Simulation summary

compound, space group, case, theory, mean atomic volume [Å³/atom]
W₆Mn₂₃ intermetallic, "Fm3̄m, no. 225", non-spin-polarized, r2SCAN, 11.7
In2NbO3, P-1, -, r2SCAN, 16.1
BeB₄O₈H₂, "P2₁, no. 4", -, r2SCAN, 6.9
LuMgTiH₇ (lutetium magnesium titanium hydride), "R3̄m, no. 166", -, r2SCAN+rVV10, 8.2
Mg3Cd2O5, P63/mmc, -, r2SCAN, 10.9
HfTi₃O₅ (hafnium titanium oxide), "C2/m, no. 12", -, r2SCAN+U, 11.7
WBi₃ intermetallic, "Cmce, no. 64", -, r2SCAN+rVV10, 29.3
ZrWO₅ (zirconium tungsten oxide), "C2/m, no. 12", -, r2SCAN+rVV10, 14.2
CrFe₃As₃ (chromium iron arsenide), "Pnma, no. 62", -, r2SCAN+rVV10, 14.9
GeRu₂O₅, "Cmc2₁, no. 36", -, r2SCAN, 10.3
BiSi2Se6, P21, -, r2SCAN+rVV10, 28.2
BaNb₂Co₂As₄ (barium niobium cobalt arsenide), "Pmna, no. 53", -, r2SCAN, 22.8